DFT-PBEsol predicts that Ti-doped polar orthorhombic HfO2 (Pca2₁) with Ti on 6.25% of cation sites (clamped to the polar phase's (001) plane at -2% biaxial strain, in its own lowest orientation, one quasi-random Hf30Ti2O64 cell) (remark: not checked against measurements) has a pseudocubic lattice parameter, shortest axis of 4.899 angstrom, an intermediate-length cell edge in the pseudocubic setting of 5.114 angstrom and a length of the longest pseudocubic cell edge of 5.234 angstrom.
DFT-PBEsol predicts that the band of the Si-H stretch of SiH bonded to three Si (one mode per cell) at the reacting site before the step Si-H* + HfCl4 → Si-HfCl3* + HCl on Si(100)-(2×1) with the dangling bond of each dimer atom saturated by H (1.2 nm² cell) (remark: not checked against measurements) has an IR intensity per cell with the field normal to the surface of 13 km/mol.